HSE06 gives a (101)-oriented LiLuS2 surface (space group I41/amd) (9.5 Å thick layer) a γ_surf of 0.50 J/m2. HISS predicts that a (001)-oriented K2PuCl6 surface (space group C2/m) (12.0 Å thick layer) has a magnetic moment per atom of 0.44 μB per atom. HSE06+D3 predicts that ScBiSb2Se6 (space group Cm) has an electron effective mass of 0.32 m0. r²SCAN gives the (110) surface of SnCoGe (space group F-43m) (10.4 Å film) a γ_surf of 1.05 J/m2.